formula, space group, theory, electron density of states mass [m_e], effective density of conduction states at 300 K [per cm³], distance to the next conduction band of its spin [eV], distance to the conduction bottom of the other spin [eV], hole mass [m_e], hole density of states mass [m_e]
Fr2MnFe(CN)6, "Fm-3m, No. 225", DFT-r2SCAN, 9.2, 7e+20, 0.00, 0.88, 8.1, 15